Calculated properties

We ran DFT (r2SCAN) on Sc2Ir5P2 in P4/mmm and found that its temperature coefficient of resistivity at 300 K is 0.38 % per K, its 77 K resistivity is 3.5 μΩ·cm, its electrical resistivity ρ at 300 K of a 8 nm wire oriented along the most favourable of the three axes is 42 μΩ·cm, its current-weighted carrier mean free path ℓ (300 K) is 9.2 nm, its Drude lifetime τD at T = 300 K is 18 fs and its κe (Wiedemann–Franz, 300 K) is 30 W/(m·K). When Y6AsO12 in R-3 is calculated with DFT (r2SCAN) (remark: may be too low, without LO-TO splitting), the highest phonon frequency ω_max is 656 cm^-1.